Q: What does DFT (r2SCAN) give for PtTiSi [P63mc, No. 186]?
A: The formation energy is -1.00 eV atom⁻¹.

Task: estimate the PBE0 result for Ag2SiSeTe2 [Cmc21, No. 36] ((100) in-plane biaxial strain of +1.6%).
Answer: calculated smallest direct gap 1.967 eV